* SrMgZn2F8(010) (Cmmm), film 3.5 angstroms in thickness: vdW-DF3-opt1 calculated smallest direct gap 3.613 eV
* Cs2AgVS4(010) (Fddd), film 17.4 angstroms in thickness: HISS calculated smallest direct gap 2.371 eV
* SrSiAs2O8 (C2/m): HSE06 calculated smallest direct gap 5.697 eV
* Li6NCl3 (P-3m1): TASK calculated smallest direct gap 4.270 eV